{"formula": "EtOH adsorbed on GaAs(100)-(2×2), ending in As-S pairs", "case": "0.78 intact molecules per nm²", "xc": "rev-vdW-DF2//r²SCAN+rVV10", "remark": "not checked against measurements", "adsorption energy (negative if bound) [eV]": -0.55}
{"formula": "Cl-precovered Mo(110) (8.9 Cl per nm²) with adsorbed CH3OH", "case": "cell cross-section 1.12 nm^2", "xc": "optB88-vdW//rev-vdW-DF2", "remark": "the same calculation in rev-vdW-DF2 missed its lab check on clean surfaces", "adsorption energy (negative if bound) [eV]": -0.26}
{"formula": "SiMe3Cl adsorbed on Ge(110), with one H on each top Ge atom", "case": "0.74 intact molecules per nm²", "xc": "ωB97M-V//r²SCAN+rVV10", "remark": "not checked against measurements", "adsorption energy (negative if bound) [eV]": -0.37}
{"formula": "SiH2I2 on a suspended single layer of WSe2", "case": "0.66 intact molecules per nm²", "xc": "ωB97M-V//r²SCAN+rVV10", "remark": "not checked against measurements", "adsorption energy (negative if bound) [eV]": -0.55}